DFT results

formula & case & theory & remark & result \\
\hline
SiI₄-adsorbed hydroxylated m-HfO₂ (-111) surface, 2.3 bridging and 2.3 terminal OH groups/nm² & molecular adsorbate, areal density 0.76 nm⁻² & r2SCAN+rVV10 & partly dissociated, with a bond stretched by over 18%; at best metastable, as a reacted form is lower in r2SCAN+rVV10 & minimum I-Hf distance between adsorbate I and surface Hf 3.10 Å; minimum Si-O distance between adsorbate Si and surface O 1.69 Å; largest I-Si bond length change upon adsorption 0.491 Å \\
SiI₃/HfSi(210) adsorption system (Si-terminated surface, crystal axes chosen so that b < c < a) & - & rev-vdW-DF2 & an adsorbate has partly split; some starts fell apart, so it may be short-lived & nearest surface Hf distance from adsorbate I 2.84 Å; d_min(Si_ads-Si_surf) 2.42 Å; d_max(I-Si) within the adsorbate 3.01 Å \\